We ran r2SCAN+rVV10 on the (1 5 0) surface of Al$_2$Cu$_2$HgTe$_{10}$Zn$_5$ [C2, monoclinic] and found that its specific surface energy is 0.5 J/m².

When the (0 0 1) surface of CuO$_6$V$_2$ [P$\bar{1}$, triclinic] is calculated with r2SCAN+U+rVV10, the specific surface energy is 0.3 J/m².